{"compound": "MnNi2", "space_group": "I41/amd", "method": "r2SCAN", "Mn 3d orbital occupancy per atom": 5.7, "normalized first moment of the occupied Mn 3d projected density of states about E_F [eV]": -2.45, "Ni 3d orbital occupancy per atom": 8.8, "normalized first moment of the occupied Ni 3d projected density of states about E_F [eV]": -2.00}
{"compound": "MoIr2Ge3", "space_group": "Pmc21", "method": "r2SCAN", "Ge 4p orbital occupancy per atom": 2.6, "normalized first moment of the occupied Ge 4p projected density of states about E_F [eV]": -3.86}
{"compound": "tetragonal IrZnSn", "space_group": "#129", "method": "r2SCAN", "Sn 5p orbital occupancy per atom": 2.9, "normalized first moment of the occupied Sn 5p projected density of states about E_F [eV]": -3.70}
{"compound": "trigonal Ba3CaBi2O9", "space_group": "#164", "method": "r2SCAN", "O 2p orbital occupancy per atom": 5.2, "mean energy of the filled oxygen 2p states measured from the valence band edge [eV]": -1.45}